Simulation summary

Compound  Symmetry  Functional  Remark  Cell volume per atom [Å^3/atom]
Br₂Cl₂CoMn  C2/m  DFT-LDA  not the ground state  20.3